HgY₃Se₂ [Immm, orthorhombic] | r²SCAN | formation energy -1.55 eV per atom
YSbSe₃ [P2₁/m, monoclinic] | HSE | calculated band gap 1.34 eV
CdCN2 [R-3m] | HSE | calculated band gap 3.64 eV
NbZr₂C₂ [C2/m, monoclinic] | r²SCAN with the coupling to phonons | Sommerfeld coefficient γ in r2SCAN, with any correction for spin-orbit coupling 7.97 mJ/(mol K²)
C₆N₄ [P4₂/mnm, tetragonal] | HSE | calculated band gap 3.93 eV
monoclinic Ni₃Se₄ | r²SCAN | magnetic moment 0.06 μB per atom
Ge₂TeS [P2₁/m, monoclinic] | HSE | calculated least direct gap 1.15 eV | calculated band gap with spin-orbit coupling 0.79 eV | density 5.12 g/cm³ | energy above competing phases 109 meV/atom
CdHgTeSe [R3m, rhombohedral] | r²SCAN+rVV10 | volume 31.6 Å³ per atom
Ca2NiO4 [I4/mmm] | r²SCAN | formation energy -2.23 eV per atom
Pt₃Li₂Ge [P4₃32, cubic] | r²SCAN | spin polarisation of the current, negative for the minority spin 0.00 % | lowest plasma frequency of any direction 3.72 eV | highest plasma frequency of any direction 3.72 eV | resistivity times mean free path 18.8 10⁻¹⁶ Ω m² | resistivity times mean free path, along the best axis 18.8 10⁻¹⁶ Ω m² | resistivity times mean free path, along the worst axis 18.8 10⁻¹⁶ Ω m²
Ce₇La₄O₂₀ [P-1, triclinic] | HSE | calculated band gap 3.58 eV
RuLuGe [Pnma, orthorhombic] | r²SCAN | magnetic moment 0.00 μB per atom
CoCaF₆ [R-3, rhombohedral], temperature: 300, grain: 20 | Boltzmann equation in r²SCAN+U (remark: without scattering by spins) | mean lattice thermal conductivity at 300 K by the Boltzmann equation in r2SCAN+U 1.82 W/(m K) | lattice thermal conductivity in its worst direction at 300 K by the Boltzmann equation in r2SCAN+U 1.55 W/(m K) | ratio of the best direction's lattice thermal conductivity to the worst's at 300 K by the Boltzmann equation in r2SCAN+U 1.52 | mean lattice thermal conductivity in grains of 20 nm at 300 K by the Boltzmann equation in r2SCAN+U 1.23 W/(m K)
Os₂NiSr₃O₉ (01-12) [P-3m1, trigonal] | r²SCAN | surface energy 1.17 J/m²
Cd₂MnBa₂As₂O₂ (105) [I4/mmm, tetragonal] | r²SCAN | surface energy 0.52 J/m²
BiSc₂O [P4/nmm, tetragonal] | isotropic Eliashberg theory in r²SCAN | superconducting temperature by isotropic Eliashberg theory in r2SCAN 0.2 K